triclinic C16H24Cl2N2O4 (No. 2), (001) in-plane biaxial strain of +2%, no out-of-plane cell relaxation; r2SCAN+D3(BJ); calculated minimum vertical band gap 1.844 eV
ScMn2B6 (Immm); SevenNet-l3i5 (machine-learned potential); cell volume per atom 9 Å³/atom
tetragonal NpPd2Si2 (No. 139), (110)-plane biaxial strain: +3.6%; DFT (r2SCAN) (remark: not the ground state); D(E) averaged from about 0.2 eV below to about 0.2 eV above E_F 0.673 states/eV per atom; spin polarization around the Fermi energy 21.21 %; E(ε) − E(0) 25.68 meV/atom; mean in-plane stress (negative in compression) 6.476 GPa
orthorhombic Cu4InSbSn2 (No. 25); DFT (r2SCAN); cell volume per atom 18 Å³/atom
triclinic C15H30InN3O3S3 (No. 2), at p = 1.5 GPa; HSE06+D3 (remark: doubtful: the cell isn't fully relaxed); cell volume per atom 9 Å³/atom
orthorhombic GeSn2Te3 (No. 71); hybrid DFT (HSE06); calculated bandgap energy 0.3 eV
rhombohedral PPt (No. 166); DFT-LDA; D(E) averaged from about 0.2 eV below to about 0.2 eV above E_F 0.512 states/eV per atom; mean Fermi velocity ⟨v_F⟩ 6.395 10⁵ m/s
monoclinic AlBi2IS4 (No. 12); BLYP (remark: doubtful: it includes the strain energy of another functional's geometry); enthalpy of formation -0.5 eV/atom
trigonal O6S2Ti (No. 164), lattice fixed to that of ZrS2O6; HSE06+D3(BJ); calculated minimum vertical band gap 2.857 eV; median photon energy hν for optical transitions 5.658 eV
rhombohedral Hg2MgTe4Zn (No. 160), ordered R3m structure with 30% unlike-atom pairs; DFT (r2SCAN); cell volume per atom 33 Å³/atom
tetragonal Fe3Ga4Mn (No. 123); PBEsol+DMFT; highest long-lived on-site d-electron moment in the paramagnetic (PM) phase 2.272 μB; maximum short-time (τ = 0) d-shell moment 2.779 μB
In4BiSe3 (I4/mmm); HISS; calculated bandgap energy 0.0 eV